SiO2 on 4H-SiC(1-100), O vacancy (charge +2; 2.6 Å into the amorphous SiO2 from the interface; nearest its centre are Si at 2.0 Å, Si at 2.1 Å and O at 2.1 Å) in a stack
functional: PBEsol on HSE06 geometries
remark: atoms' shifts narrowly missed their lab check; one small model of the interface
initial-state Si 2p binding-energy shift caused by the defect (one atom 3.6 Å from the defect's centre, the lower in value of 2 sorts there): 1.36 eV
initial-state Si 2p binding-energy shift caused by the defect (one atom 3.6 Å from the defect's centre, the higher in value of 2 sorts there): 1.48 eV
initial-state O 1s binding-energy shift caused by the defect (one atom 3.6 Å from the defect's centre): 1.01 eV
initial-state O 1s binding-energy shift caused by the defect (one atom 3.7 Å from the defect's centre): 0.89 eV
initial-state Si 2p binding-energy shift caused by the defect (one atom 3.7 Å from the defect's centre): 0.94 eV

(110)Si/SiO2 structure, Si dangling bond (backed by two O and one Si) with B in place of the Si (charge 0; 1.0 Å into the amorphous SiO2 from the interface; nearest its centre are B at 0.0 Å, O at 1.4 Å and O at 1.4 Å) in a stack
functional: PBEsol on HSE06 geometries
remark: atoms' shifts narrowly missed their lab check; one small model of the interface
initial-state Si 2p binding-energy shift caused by the defect (mean over 2 atoms 3.6 Å from the defect's centre): -0.01 eV
initial-state O 1s binding-energy shift caused by the defect (one atom 3.6 Å from the defect's centre): 0.04 eV
initial-state O 1s binding-energy shift caused by the defect (one atom 3.7 Å from the defect's centre): 0.03 eV
initial-state Si 2p binding-energy shift caused by the defect (one atom 3.8 Å from the defect's centre): -0.01 eV
initial-state O 1s binding-energy shift caused by the defect (one atom 3.9 Å from the defect's centre): -0.01 eV
initial-state O 1s binding-energy shift caused by the defect (one atom 4.0 Å from the defect's centre, the lower in value of 2 sorts there): 0.09 eV